Simulation summary

formula & space group & theory & elastic constant (C11) [GPa] & elastic constant (C12) [GPa] & elastic constant (C13) [GPa] & elastic constant (C22) [GPa] & elastic constant (C23) [GPa] & elastic constant (C33) [GPa] \\
\hline
ZnGaON & Pmc21 & r2SCAN meta-GGA & 299 & 121 & 99.9 & 260 & 111 & 287 \\